Calculated properties

r2SCAN predicts that orthorhombic GaAl2PSb2 in No. 44 has an effective mass of electrons of 0.20 mₑ.
r2SCAN+SOC predicts that cubic Rb2ReI6 in No. 225 (remark: not the ground state) has an effective mass of electrons of 1.37 mₑ.